Calculated properties

formula, functional, remark, "reaction energy E_rxn, non-interacting separate adsorbates [eV]"
reaction CH₂C(O)CHCO* + O* → CHC(O)CHCO* + OH* on the Co(0001) surface, r2SCAN+rVV10//rev-vdW-DF2, not checked against measurements, 0.68